* Zn3STe2 [C222]: MACE-MPA-0 (machine-learned potential) bulk modulus B0 56 GPa
* SrRhGeSi2 [I4mm]: DFT (PBEsol) bulk modulus B0 102 GPa
* Pb2CuS3 [Immm]: hybrid DFT (HSE06) bulk modulus B0 57 GPa
* Lu2YAlO6 [R-3]: PET-OMAD-S (machine-learned potential) bulk modulus B0 134 GPa